Computed values

When the (010) surface of NaAuIn2 (space group Cmcm) (ending in Na over 2 In) is calculated with r2SCAN, the work function is 3.18 eV.
We ran r2SCAN on the (111) surface of Sr2Rh5B4 (space group Fmmm) (ending in Sr over B) and found that its work function is 2.51 eV.
When the (1 1 1) surface of LiMgAuSn (space group F-43m, cubic) (outermost layer Li, subsurface Sn) is calculated with r2SCAN, the work function is 2.89 eV.
When the (001) surface of LaSi5 (space group C2/m) (ending in Si over Si and Si) is calculated with r2SCAN, the work function is 5.07 eV.
When the (10-11) surface of Hf$_{2}$GaN (space group R-3m, rhombohedral) (outermost layer Hf, subsurface N) is calculated with r2SCAN, the work function is 4.05 eV.
When the (11-21) surface of GdRh$_{3}$B$_{2}$ (space group P6/mmm, hexagonal) (outermost layer Rh, subsurface GdRh$_{2}$B$_{2}$) is calculated with r2SCAN, the work function is 4.12 eV.
When the (1 0 0) surface of Dy$_{4}$MgRh (space group F-43m, cubic) (outermost layer 4 Dy, subsurface Dy and 2 Mg) is calculated with r2SCAN, the work function is 2.92 eV.
We ran r2SCAN on the (1 0 1) surface of YBi$_{2}$Cu$_{2}$O$_{4}$Se$_{2}$ (space group I4/mmm, tetragonal) (outermost layer O, subsurface Bi) and found that its work function is 4.91 eV.
We ran r2SCAN on the (1 1 0) surface of La$_{5}$Sn$_{3}$ (space group I4/mcm, tetragonal) (outermost layer 2 La, subsurface Sn) and found that its work function is 2.88 eV.
We ran r2SCAN on the (0 0 1) surface of ZrFe$_{2}$Si$_{2}$ (space group I4/mmm, tetragonal) (outermost layer Zr, subsurface Si) and found that its work function is 2.76 eV.
When the (1 0 0) surface of SrMg$_{9}$Al$_{2}$ (space group I4$_{1}$/amd, tetragonal) (outermost layer half a layer of SrMgAl, subsurface 2 Mg) is calculated with r2SCAN, the work function is 3.48 eV.
As measured, the (211) surface of Ta (Im-3m) has a work function of 4.352 eV (bcc, single crystal, (211) face). We ran r2SCAN on the (211) surface of Ta (space group Im-3m) (ending in half a plane of Ta over Ta) and found that its work function is 4.19 eV.
We ran r2SCAN on the (10-11) surface of TaNiP$_{8}$ (space group P-31c, trigonal) (outermost layer 2 P, subsurface P) and found that its work function is 4.83 eV.
When the (0001) surface of MnNi3Al2 (space group P-3m1) (ending in half a plane of Ni over Al) is calculated with r2SCAN, the work function is 4.13 eV.
We ran r2SCAN on the (1 1 0) surface of L12 VCo$_{3}$ (outermost layer VCo, subsurface 2 Co) and found that its work function is 3.95 eV.
When the (0 1 0) surface of Sc$_{5}$Ga$_{3}$ (space group C2/m, monoclinic) (outermost layer 2 Sc, subsurface Sc) is calculated with r2SCAN, the work function is 3.27 eV.